Computed values

Ag2TeO6 [C2/m, no. 12] / DFT-r2SCAN / magnetic moment per atom: 0.00 μ_B/atom
Cs2CuFe(CN)6 [Fm-3m] / r2SCAN+rVV10 / magnetic moment per atom: 0.06 μ_B/atom
Mg5In2 [Ibam, no. 72] / DFT-r2SCAN / magnetic moment per atom: 0.00 μ_B/atom
Tl2MgF6 [Imma, no. 74] / DFT-r2SCAN / magnetic moment per atom: 0.00 μ_B/atom
Mg2RhB2 [Cmmm, no. 65] / DFT-r2SCAN / magnetic moment per atom: 0.00 μ_B/atom
Fe2SiP [Pmn2_1, no. 31] / DFT-r2SCAN / magnetic moment per atom: 0.00 μ_B/atom
Li3MnCuP2 [P4/nmm] / DFT-r2SCAN / magnetic moment per atom: 0.00 μ_B/atom
CoOsO4 [Cmmm] / DFT-r2SCAN / magnetic moment per atom: 0.00 μ_B/atom
La2CdO2Se2 [P4_2/nmc, no. 137] / r2SCAN+rVV10 / magnetic moment per atom: 0.00 μ_B/atom
ThMnCo2Ni2 [Cmmm, no. 65] / DFT-r2SCAN / magnetic moment per atom: 1.10 μ_B/atom
Li2BaPbO4 [C2/m, no. 12] / DFT-r2SCAN / magnetic moment per atom: 0.00 μ_B/atom
VWNi6 [P4/mmm] / DFT-r2SCAN / magnetic moment per atom: 0.00 μ_B/atom
zinc metavanadate [I4/mmm, no. 139] / r2SCAN+U / magnetic moment per atom: 0.00 μ_B/atom
Cs3HgBr5 [Pnma] / r2SCAN+rVV10 / magnetic moment per atom: 0.00 μ_B/atom
RbMo2Br4Cl3 [C2, no. 5] / r2SCAN+U / magnetic moment per atom: 0.00 μ_B/atom
Li4CoFe3O8 [P-4m2] / r2SCAN+U / magnetic moment per atom: 0.00 μ_B/atom
CeNi2Sb2 [P4/nmm, no. 129] / DFT-PBE / magnetic moment per atom: 0.00 μ_B/atom
Bi2Se2S [Pnma] / r2SCAN+rVV10 / magnetic moment per atom: 0.00 μ_B/atom
LuCoGe3 [Cmmm, no. 65] / DFT-r2SCAN / magnetic moment per atom: 0.00 μ_B/atom
cesium tetrachloromercurate [I4/mmm, no. 139] / DFT-HSE06 / magnetic moment per atom: 0.00 μ_B/atom
BaSrCaP2 [Cmc21] / r2SCANh / magnetic moment per atom: 0.00 μ_B/atom
Ruddlesden-Popper Sr3Cr2O7 [I4/mmm, no. 139] / r2SCAN+U / magnetic moment per atom: 0.00 μ_B/atom
LiLa4NiO8 [Cmmm, no. 65] / r2SCAN+U / magnetic moment per atom: 0.00 μ_B/atom
NbBr5 [C2/m] / r2SCAN+rVV10 / magnetic moment per atom: 0.00 μ_B/atom
Pb(BF4)2 [P-3m1, no. 164] / r2SCAN+rVV10 / magnetic moment per atom: 0.00 μ_B/atom
GdOsGa3 [Pm-3m] / DFT-r2SCAN / magnetic moment per atom: 0.45 μ_B/atom
Cr6ZnAs6Te [R3m, no. 160] / DFT-r2SCAN / magnetic moment per atom: 0.02 μ_B/atom
TlFeCl6 [R-3, no. 148] / r2SCAN+rVV10 / magnetic moment per atom: 0.00 μ_B/atom
Al(OH)F2 [I4_1/amd, no. 141] / DFT-r2SCAN / magnetic moment per atom: 0.00 μ_B/atom
NaAlB2O5 [P21] / DFT-r2SCAN / magnetic moment per atom: 0.00 μ_B/atom
BaPbHgF6 [P-6, no. 174] / PBE0 / magnetic moment per atom: 0.00 μ_B/atom
KNaPtAs2 [Cmcm, no. 63] / DFT-r2SCAN / magnetic moment per atom: 0.00 μ_B/atom